First-principles data

Within SCAN, Sn₄KCsCl₁₀ (I422) (remark: doubtful: it includes the strain energy of another functional's geometry) is found to have an energy of formation of -1.44 eV/atom.
SnTiHf₂O₈ (P2) was studied in DFT-LDA, where its energy of formation equals -3.31 eV/atom.
TiCoSi (Pnma) was studied in GGA-PBE, where its energy of formation equals -0.81 eV/atom.
PbGeSe2 (Pmc21) was studied in r²SCAN (remark: doubtful: it includes the strain energy of another functional's geometry), where its energy of formation equals -0.41 eV/atom.
A free-standing 2D crystal of claudetite (As₂O₃) (P2₁/c) (1 layer) was studied in PBE+D3(BJ), where its energy of formation equals -1.16 eV/atom.
Within optB86b-vdW, Ir₃Sr₂O₈ (R-3m) (remark: doubtful: it includes the strain energy of another functional's geometry) is found to have an energy of formation of -1.60 eV/atom.
TiZrSi₄ (C2/m) was studied in GGA-PBEsol, where its energy of formation equals -0.69 eV/atom.
AlGaO₃ (R32) was studied in DFT-LDA, where its energy of formation equals -2.86 eV/atom.
Within GGA-PBEsol, PdSeS (Pca21) is found to have an energy of formation of -0.29 eV/atom.
In₆Se₅S (Cm) was studied in PET-OMat-S+D3(BJ) (machine-learned potential), where its energy of formation equals -0.51 eV/atom.
Co₆NbTa (P4/mmm) was studied in GGA-PBE, where its energy of formation equals -0.21 eV/atom.
Within DFT-LDA, a sheet of InS (P63/mmc) (1 layer) (remark: doubtful: it includes the strain energy of another functional's geometry) is found to have an energy of formation of -0.58 eV/atom.